{"formula": "clean NiAl(110) slab", "case": "surface Ni atom (bonded to H, 6 Al and 4 Ni, and to Si of the adsorbate; 0.1 Å above the adsorbate-free surface's top heavy atom; one of 2 alike) beside intact adsorbed SiH3Cl, adsorbate coverage of 1.08 per nm²", "xc": "r²SCAN ΔSCF on r²SCAN+rVV10 geometries", "remark": "its lab check passed, but had no case like this; partly dissociated, with a bond stretched by over 18%; at best metastable, as a reacted form is lower", "Ni 2p3/2 core-level binding energy relative to EF (calibrated against one experimental peak) [eV]": 853.41, "ΔBE(Ni 2p3/2) vs. the substrate peak [eV]": 0.54, "initial-state Ni 2p3/2 chemical shift referenced to the substrate signal [eV]": 0.57, "final-state (screening) contribution to the Ni 2p3/2 binding energy shift from the substrate line [eV]": -0.03}
{"formula": "bare NiSi (010) substrate (Pnma axes, b < a, c)", "case": "surface Ni atom (bonded to 5 Si, and to Cr of the adsorbate; 0.1 Å above the adsorbate-free surface's top heavy atom) beside reacted Cr(CO)6 (split into C5CrO5 (on Ni and Si) and CO (on Ni)), adsorbate coverage of 0.89 per nm²", "xc": "RPBE ΔSCF on r²SCAN+rVV10 geometries", "remark": "its lab check passed, but had no case like this; the thin slab distorts; the surface is metastable, as it has a lower form; its calibration, in a metal, may not carry over; other products may be lower", "Ni 2p3/2 core-level binding energy relative to EF (calibrated against one experimental peak) [eV]": 852.95}